Simulation summary

According to r2SCAN+rVV10, isolated Y atom on defective free-standing ML 1T-TiS$_2$ (one V_S, upper S sublayer) (at the first-order saddle point of the penetration path) has a z − z$_{mid}$, with z$_{mid}$ the mid-plane of the sheet of -1.83 Å, a q$_{Bader}$(Y) of 2.01 e, a Hirshfeld-partitioned spin magnetization on Y of 0.04 μB, a total magnetization of 4.98 μB, a closest Y–S distance of 2.49 Å and a closest Y–Ti distance of 3.58 Å. According to r2SCAN molecular dynamics, one impact of a neutral 15 eV Ar atom on Si(100)-(2×1), with one F on each dimer atom (incident along the normal, aimed at a point 0.1 Å from the middle of the widest gap between the top atoms, on a line that passes 1.89 Å from Si 1.2 Å below the top and 0.15 Å from Si 2.5 Å below the top, slab at 0 K, depths below the host's highest atom, negative above it) (remark: one trajectory, not a mean) has an E$_{kin}$ of the projectile at 49.1 fs of 6.96 eV, an E$_{kin}$ of the projectile at 53.9 fs of 4.23 eV, an E$_{kin}$ of the projectile at 155.6 fs of 0.05 eV, an E$_{kin}$ of the projectile at 281.6 fs of 0.24 eV, an E$_{kin}$ of the projectile at 386.6 fs of 0.92 eV and an E$_{kin}$ of the projectile at 476.6 fs of 0.89 eV. According to r2SCAN+rVV10//rev-vdW-DF2, MoF$_6$ on the Si-terminated (112) surface of tetragonal MoSi$_2$ bearing 6.5 CH$_3$ species per nm² (1.24 nm² surface supercell) (remark: the same calculation in rev-vdW-DF2 missed its lab check on clean surfaces; the surface itself rearranges; the layer rearranges into a higher form than its reference, and a lower one may exist; a ligand has nearly left the adsorbed molecule; the layer has a lower arrangement that the search missed; may include a further rebuilding of the surface) has a change in adsorption energy relative to the clean surface (positive = weaker binding) of 1.72 eV. According to r2SCAN-D4/SMD//B3LYP-D4 with no outer waters, the aqueous conversion of [Te(C2HO4)(OH)3] (seesaw, singlet, ligand bound by 1 carboxyl O, protonated at carboxyl O) to [Te(C2O4)(OH)2] (seesaw, singlet, ligand bound by 2 carboxyl O) (balanced by liquid water; ligand, in any protonation state: oxalate) (remark: not checked against measurements) has a Gibbs energy change under standard-state conditions at 25 °C of 4.2 kJ mol⁻¹. According to PBEsol ΔSCF on HSE06 geometries, a Hf atom (bonded to 7 O at 2.05 to 2.52 Å; 4.7 Å from the defect's centre; 0.7 Å into the amorphous HfO2 from the interface) at an O vacancy with added H (charge +3; 1.1 Å into the amorphous In3GaZn2O8 from the interface) in a stack of amorphous HfO2 on amorphous In3GaZn2O8 (remark: atoms' shifts narrowly missed their lab check; one small model of the interface; includes a wider rearrangement of the stack; atoms move off their sites; the passivant doesn't stay bonded at the defect; the frozen core made Hf's shifts 21% too large in test molecules) has a Hf 4f core-electron binding energy shift (ΔCEBE), zeroed at the interior average of the amorphous HfO$_2$ film without the defect of 0.65 eV, an initial-state contribution to the Hf 4f core-level shift relative to the mean line position inside defect-free amorphous HfO$_2$ of 0.71 eV and a Hf 4f final-state shift, referenced to the mean peak position in the interior of the pristine amorphous HfO$_2$ of -0.06 eV. At the HSE06-D3(BJ)//r2SCAN+rVV10 level, the reaction Ga(CH3)3(g) → Ga(CH3)2* + CH3* (dissociative adsorption; Ga(CH3)2 goes to the N atom and CH3 to the Ga atom) at two bonded surface atoms (bare Ga and bare N) on GaAs(110) clean surface (surface cell area 1.35 nm²) (remark: not checked against measurements) shows a ΔE$_{rxn}$ from the separated reactants to the product of -2.00 eV. At the harmonic transition-state theory on optB88-vdW//rev-vdW-DF2 level, HCOOH(ads) → CHOH(ads) + O(ads) on Ir(111) at a CO precoverage of 3.9 nm⁻² (1.03 nm² surface supercell) (remark: the same calculation in rev-vdW-DF2 missed its lab check on clean surfaces' barriers) shows a log10 of the rate constant of the forward reaction in s⁻¹ at 200 °C of 0.9, a log10 of the rate constant of the forward reaction in s⁻¹ at 300 °C of 2.9, a log10 of the rate constant of the forward reaction in s⁻¹ at 400 °C of 4.3, a log10(k$_{rev}$/s⁻¹) at 300 °C, per site at unit coverages of 5.8 and a log10 of the reactive uptake coefficient at 300 °C, excluding site blocking by the layer of -8.2. At the r2SCAN+rVV10 level, Ti(OiPr)4 adsorbed on bare Al(111) (adsorbed without dissociation, 0.69/nm²) (remark: this method missed its lab check) shows an electronic adsorption energy ΔE$_{ads}$, exothermic negative of -1.82 eV.